At the r²SCAN level, wurtzite-structure ZnO containing 16.7 at.% sodium and 16.7 at.% gallium relative to total cations (stress-free, one quasi-random Zn32Na8Ga8O48 cell, single domain) (remark: not checked against measurements) shows a piezoelectric tensor element e33 of 1.13 C/m², a piezoelectric tensor element e31 of -0.53 C/m², a piezoelectric tensor element e15 of -0.43 C/m² and an e31,f of -1.12 C/m².
At the LDA on r2SCAN+rVV10 geometries level, an O vacancy at the 180° domain wall on (010) in polar orthorhombic (Pca2₁) HfO2 (with the tetragonal pattern reversed and the polar layers in register, which is locally Pbca, charge +2, defect at (0.25, 0.75, 0.25) of the non-polar parent's cell, 3-fold O site, one defect per 53 Å² of wall, wall moving with oxygen staying in its cation tetrahedron) (remark: not checked against measurements) shows a ΔE‡ for motion of the undefected domain wall, same area of wall of 1.975 eV.
According to HSE, Ge substituting for Hf in HfO4Zr in Pc (polar orthorhombic phase, Hf and Zr in alternate (001) planes, charge -1, spin 1/2, about C1 symmetry, nucleus: O with 1 Hf at 2.09 Å, 2 Zr at 2.10 to 2.22 Å and 1 Ge at 2.39 Å, 2.39 Å from the atom with the most spin) (remark: this charge is never the stable one) has a ¹⁷O isotropic hyperfine coupling constant of -26.0 MHz, an anisotropic part b of the ¹⁷O hyperfine interaction (A∥ = a_iso + 2b) of -6.34 MHz, a quadrupolar coupling constant χ of oxygen-17 of -0.97 MHz, an asymmetry parameter of the electric-field-gradient (EFG) tensor of 0.68, a net unpaired spin inside the atomic Voronoi polyhedron of 0.046 electrons and a net s-electron spin within the atom's projector augmented-wave sphere of 0.003 electrons.
At the r²SCAN level, Al_Mo substitutional defect in amorphous MoN (mean over sites) (remark: not checked against measurements; a learned potential made the glass) shows a substitutional energy with respect to bulk aluminum and bulk molybdenum of -0.47 eV.